DFT (PBEsol) gives Nb3NiSe6 [P6_322] (remark: not the ground state) a ρ of 7.182 g/cc, an average distance from each atom to its closest neighbor of 2.492 Å, an a of 5.959 Å, a c lattice constant of 12.20 Å and an average nearest-neighbor distance at the 6-coordinate Ni site of 2.454 Å.
PBE+D3(BJ) predicts that NbS4Se4W3 [P3m1] has an electronic density of states near the Fermi level (within about 0.4 eV) of 0.200 states/eV per atom.
PET-OMat-S (machine-learned potential) gives ordered Sn0.25Si0.75 [P-3m1] (under biaxial strain of -0.5% in the (10-10) plane) an average volume per atom of 23.8 A^3/atom.
MACE-MPA-0+D3(BJ) (machine-learned potential) gives Hg3Zn3SeTe5 [P3m1] a bulk modulus B of 47 GPa.